Computed values

CCSD(T)//PBE0-D3(BJ) run on the gas-phase reaction GaHI2 → GaHI + I (remark: not checked against measurements) finished: bond strength as the dissociation enthalpy at T = 298 K = 297.3 kJ mol⁻¹
ωB97M(2)//PBE0-D3(BJ) run on gas-phase reaction Zr(NHMe)(NMe2)3 → Zr(NMe2)3 + NHMe (remark: not checked against measurements) finished: bond strength as the dissociation enthalpy at T = 298 K = 388.6 kJ mol⁻¹
r2SCAN-D4//PBE0-D3(BJ) run on gas-phase reaction InMe2(OH) → InMe(OH) + Me (remark: not checked against measurements) finished: bond strength as the dissociation enthalpy at T = 298 K = 230.1 kJ mol⁻¹
r2SCAN-D4//PBE0-D3(BJ) run on the gas-phase reaction MoF3(OH)2 → MoF3(OH) + OH (remark: not checked against measurements) finished: bond strength as the dissociation enthalpy at T = 298 K = 360.0 kJ mol⁻¹
r2SCAN-D4//PBE0-D3(BJ) run on gas-phase reaction HfCl(OH)3 → HfCl(OH)2 + OH (remark: not checked against measurements) finished: bond strength as the dissociation enthalpy at T = 298 K = 532.2 kJ mol⁻¹
PBE0-D3(BJ) run on gas-phase reaction SiCl4(CO) → SiCl4 + CO (remark: not checked against measurements; a ligand is only loosely held) finished: bond strength as the dissociation enthalpy at T = 298 K = 2.4 kJ mol⁻¹, reaction entropy at a temperature of 298 K and a pressure of 1 bar = 82 J/(mol K)
CCSD(T)//PBE0-D3(BJ) run on the gas-phase reaction Ga(CH2tBu)Cl2 → GaCl2 + CH2tBu (remark: not checked against measurements) finished: bond strength as the dissociation enthalpy at T = 298 K = 315.6 kJ mol⁻¹
CCSD(T)//PBE0-D3(BJ) run on gas-phase reaction CBr → C + Br finished: bond strength as the dissociation enthalpy at T = 298 K = 323.4 kJ mol⁻¹